At the PET-OMat-S (machine-learned potential) level, orthorhombic Cr2TaMoC4 (space group Pmm2) (Pmm2 order with 67% unlike pairs) shows an energy relative to the Pmm2 order with 44% unlike pairs of -18.88 meV/atom.